Computed values

Y₂SnC (yttrium tin carbide) [R3̄m, No. 166], (112̄0)-oriented surface, film 7.2 angstroms in thickness by SOGGA => work function 2.3 eV
stannite-type AZTS, Pd_Sn, 1 of 4 replaced by B3PW91 => calculated gap between filled and empty levels 0.000 eV
ScIn₃Al₄N₈ (scandium indium aluminum nitride) [P3m1, No. 156] by MACE-MPA-0 (machine-learned potential) => bulk modulus 152 GPa
CsCu4S3 [P4/mmm], neutral Cu vacancy, 32-atom cell by r2SCAN+SOC => density of states within about 0.4 eV of the Fermi level 0.556 states/eV per atom